Simulation summary

## single Si vacancy in the near-interface region of SiO2 on (110)-oriented Si, 8.6 Å into the Si from interface 1, at a site bonded to 4 Si
HSE results
remark: one site in one model; one charge is only metastable; this method missed its lab check
transition level above valence band of Si (+2/+1): -0.14 eV
transition level below conduction band of Si (+2/+1): 1.27 eV
transition level above valence band of amorphous SiO2 (+2/+1): 3.41 eV
transition level below conduction band of amorphous SiO2 (+2/+1): 4.06 eV